Calculated properties

At the vdW-DF level, Te₄WZr (Cmm2, orthorhombic) shows a mean density of states in a window of roughly ±0.2 eV centred on EF of 0.568 states/eV per atom. According to DFT-PBEsol, Co₃CuNb₂ (R3̄m, rhombohedral) (-1% biaxial strain in the (10-10) plane) has a mean density of states in a window of roughly ±0.2 eV centred on EF of 1.320 states/eV per atom, a strain energy Es of 3.480 meV atom⁻¹ and an average in-plane normal stress (+ tensile, − compressive) of -4.583 GPa. According to GAM, CPb₂Si (R3m, rhombohedral) has a mean density of states in a window of roughly ±0.2 eV centred on EF of 0.290 states/eV per atom. At the DFT (LDA) level, GeSeU (I4/mmm, tetragonal) (+1% uniaxial strain along [001]) shows a mean density of states in a window of roughly ±0.2 eV centred on EF of 1.831 states/eV per atom, a near-EF spin polarization of 70.72 % and a highest spin magnetic moment among all atomic sites of 1.594 μB. In experiments on unstrained GeSeU (UGeTe type, I4/mmm), the ordered moment is 0.3 μB (for U). According to DFT (r2SCAN), Cu₂HgSSnTe₃ (Cm, monoclinic) (+1% uniaxial strain along [010]) has a mean density of states in a window of roughly ±0.2 eV centred on EF of 0.048 states/eV per atom, a strain energy Es of 0.461 meV atom⁻¹ and a uniaxial stress σ (positive in tension) of 0.597 GPa. According to DFT-PBEsol, Cs₃OsS₄ (I4/mmm, tetragonal) has a mean density of states in a window of roughly ±0.2 eV centred on EF of 0.725 states/eV per atom, a near-EF spin polarization of 37.85 % and a highest spin magnetic moment among all atomic sites of 0.456 μB. At the r2SCAN+SOC level, CdPt₃Sb₄Sr₂ (P4̄m2, tetragonal) shows a mean density of states in a window of roughly ±0.2 eV centred on EF of 0.263 states/eV per atom. At the LAK level, TaMoC2 (P-6m2) (+6.75% shear strain between [0001] and [11-20]) shows a mean density of states in a window of roughly ±0.2 eV centred on EF of 0.478 states/eV per atom and a mean magnitude of the group velocity on the Fermi surface of 3.847 10⁵ m/s. At the r2SCAN+SOC level, CGaHf₂ (R3m, rhombohedral) (at 4 GPa) (remark: doubtful: the average over energy may be far from the value at the Fermi level itself, and can even change the other way) shows a mean density of states in a window of roughly ±0.2 eV centred on EF of 0.244 states/eV per atom. According to DFT (LDA), AlK₂O₆Ta (Fm3̄m, cubic) (-4.5% uniaxial strain along [001], other dimensions held) has a mean density of states in a window of roughly ±0.2 eV centred on EF of 0.585 states/eV per atom. At the DFT-PBEsol level, Ca₂O₃Ta (Immm, orthorhombic) shows a mean density of states in a window of roughly ±0.2 eV centred on EF of 0.389 states/eV per atom. According to v2-sregTM, Co₂FeRh (I4̄m2, tetragonal) (on the lattice of FeIr2Rh) has a mean density of states in a window of roughly ±0.2 eV centred on EF of 0.886 states/eV per atom, a mean magnitude of the group velocity on the Fermi surface of 3.241 10⁵ m/s, a near-EF spin polarization of -59.31 % and a highest spin magnetic moment among all atomic sites of 2.956 μB. According to DFT-PBEsol, Ge₂Hf₃ (P4/mbm, tetragonal) (+4.5% shear strain between [001] and [110]) has a mean density of states in a window of roughly ±0.2 eV centred on EF of 0.690 states/eV per atom, a strain energy Es of 13.00 meV atom⁻¹ and a τ_shear of 5.004 GPa. According to DFT (r2SCAN), Cd₄SnTe₅ (R3̄m, rhombohedral) has a mean density of states in a window of roughly ±0.2 eV centred on EF of 0.143 states/eV per atom. According to DFT-PBEsol, Al₂Co₅Ti₃ (P4/mmm, tetragonal) (+1.2% biaxial strain in the (001) plane) has a mean density of states in a window of roughly ±0.2 eV centred on EF of 0.785 states/eV per atom, a near-EF spin polarization of 19.14 %, a highest spin magnetic moment among all atomic sites of 0.863 μB, a MAE per atom (> 0 for easy axis) of -0.001 meV atom⁻¹, a uniaxial magnetocrystalline anisotropy constant Ku (positive for easy axis) of -0.018 MJ/m³ and an orbital moment m_orb of the most strongly magnetic element of 0.016 μB. At the vdW-DF-cx level, 1T''-VTe2 (C2/m) (+2% biaxial strain in the (010) plane, other dimensions held) shows a mean density of states in a window of roughly ±0.2 eV centred on EF of 0.659 states/eV per atom. At the vdW-DF3-opt2 level, Co₂Ge₃RhSc₃ (Amm2, orthorhombic) shows a mean density of states in a window of roughly ±0.2 eV centred on EF of 0.497 states/eV per atom. At the rSCAN level, RuB (P-6m2) (at 1.5 GPa) shows a mean density of states in a window of roughly ±0.2 eV centred on EF of 0.267 states/eV per atom and a mean magnitude of the group velocity on the Fermi surface of 6.903 10⁵ m/s. According to DFT (r2SCAN), AuV₂ (C2/m, monoclinic) has a mean density of states in a window of roughly ±0.2 eV centred on EF of 0.941 states/eV per atom, a shear modulus (VRH average) of 60.49 GPa, an isotropic Young's modulus in the Voigt–Reuss–Hill (VRH) scheme of 163.6 GPa, a νH of 0.352, an aggregate compressional wave velocity VP of 4.836 km/s and a shear sound speed (polycrystalline) of 2.311 km/s. At the DFT-PBEsol level, Ba₅In (P4/mmm, tetragonal) (-1% uniaxial strain along [100]) shows a mean density of states in a window of roughly ±0.2 eV centred on EF of 1.483 states/eV per atom, a strain energy Es of 0.360 meV atom⁻¹ and a uniaxial stress σ (positive in tension) of -0.227 GPa. At the DFT (LDA) level, Ag₃Pt₂Ti₃ (R3̄m, rhombohedral) shows a mean density of states in a window of roughly ±0.2 eV centred on EF of 1.150 states/eV per atom. At the vdW-DF-cx level, B₂Fe (Pmmn, orthorhombic) (on the lattice of RuB2) shows a mean density of states in a window of roughly ±0.2 eV centred on EF of 0.354 states/eV per atom. According to HSE06+D3(BJ), 3R-CS₂Ta₂ (+3% biaxial strain in the (0001) plane, other dimensions held) has a mean density of states in a window of roughly ±0.2 eV centred on EF of 0.244 states/eV per atom, a strain energy Es of 32.41 meV atom⁻¹ and an average in-plane normal stress (+ tensile, − compressive) of 10.95 GPa. According to rSCAN, Al₅NbRh₄ (P4/mmm, tetragonal) has a mean density of states in a window of roughly ±0.2 eV centred on EF of 0.298 states/eV per atom.